DFT results

- ordered Hf0.75Ti0.25Se2 in C2/m: optB88-vdW formation energy -1.39 eV atom⁻¹
- Tl2Ga2SeTe3 in Cmmm: GGA-PBE formation energy -0.41 eV atom⁻¹
- ZnMg5O6 in P-3m1: SevenNet-0 (machine-learned potential) formation energy -2.50 eV atom⁻¹
- NbWO4 in Cmmm: GGA-PBE formation energy -2.16 eV atom⁻¹